* NiSn3 (space group P63/m), (0001) surface, 4.0 Å film: HSE06 work function 4.15 eV
* monoclinic Ag5 Cu3(100) surface (space group C2/m), 9.0 Å thin film: PBEsol work function 4.37 eV
* orthorhombic La3 Sn2 Zn2(100) surface (space group Immm), 8.9 Å thin film: WC work function 2.72 eV
* tetragonal In1 Nb3(110) surface (space group P4/mmm), 4.8 Å thin film: LDA work function 4.49 eV
* Ir1 Si2 Y2, slab model of the (100) surface, film thickness ~13 Å, plane indexed on the ordered lattice: HSE06 work function 3.45 eV
* Ba1 Ge2 Mg2, slab model of the (100) surface, roughly 9 angstroms thick: HSE06 (remark: doubtful: this k-mesh is coarse for a metal) work function 3.07 eV
* rhombohedral Co1 In2 Ni1 Sb2(11-20) surface (space group R3m), 4.3 Å thin film: HSE06 work function 4.34 eV
* trigonal Rh2 Ru1 Zr3(10-10) surface (space group P-3m1), 8.0 Å thin film: r²SCAN+rVV10+SOC work function 3.73 eV
* YbPtGe (space group Pnma), (001) surface, 3.7 Å film: HSE06 work function 2.92 eV
* tetragonal Al1 Ru4 Ti3(100) surface (space group I4/mmm), 6.4 Å thin film: r²SCAN+D3(BJ)-ATM work function 4.62 eV
* Al4 Ir1 Rh1, slab model of the (010) surface, slab thickness of about 7 Å, indexed in the ordered cell, Al atoms nearest the surface replaced with Pt: HSE06 work function 5.22 eV
* tetragonal Au1 Zr3(110) surface (space group P4/mmm), 11.3 Å thin film: PBEsol work function 3.93 eV